Computed values

r²SCAN run on Hf8C3N4 (C2/m) finished: volume = 12.7 Å³ per atom
r²SCAN run on YIn2Pb (P4/mmm), (111) surface plane finished: surface energy = 0.55 J/m²
r2SCANh run on Bi7Ga16PS32 (I4) finished: formation energy = -0.70 eV per atom
r2SCAN+rVV10 run on skutterudite KCo4Sb12 finished: magnetic moment = 0.06 μB per atom
r²SCAN run on Co3In2 (R-3m), (10-11) surface plane finished: work function = 4.48 eV
vdW-DF-cx run on Si2Te (Cmcm) finished: density = 4.02 g/cm³, energy above competing phases = 43 meV/atom, states at Fermi level = 0.19 per eV per atom
r²SCAN run on Hf5Al3N (P63/mcm), (21-31) surface plane finished: surface energy = 2.09 J/m²
r²SCAN run on BaAl4Se7 (Pmn21) finished: computed band gap = 2.97 eV